| Crystal | System | Method | Remark | Core-level W 4f7/2 binding energy (from the Fermi level, calibrated to one measured line) [eV] | Core-level W 4f7/2 binding-energy shift (relative to the substrate's own line) [eV] |
|---|---|---|---|---|---|
| W(110) (clean surface) | surface W atom (bonded to H and 10 W, and to N of the adsorbate; 0.1 Å above the adsorbate-free surface's top heavy atom) beside reacted NH2 (split into NH (on W) and H (on W)), θ = 0.88 nm⁻² | PBEsol ΔSCF on r2SCAN+rVV10 geometries | its lab check passed, but had no case like this; other products may be lower | 31.40 | 0.01 |